Simulation summary

HSE06-D3(BJ) on r2SCAN+rVV10 geometries run on monolayer GaSe on a polar monolayer of CuBiP2Se6, √3×√3 on 1×1 cells, rotated by 30°, the polar layer strained to fit, as the polar layer's dipole switches from away from GaSe to toward it (remark: not checked against measurements; probably too large, from the D3 term) finished: change in energy = -1.54 meV/Å²
optB86b-vdW run on GaS/Ga2Te3 heterobilayer with polar α-In2Se3-type Ga2Te3, 2×2 on √3×√3 cells, rotated by 30°, the polar layer strained to fit, as the polar layer's dipole switches from away from GaS to toward it (remark: not checked against measurements; sensitive to the choice of valence shells) finished: change in energy = 0.61 meV/Å²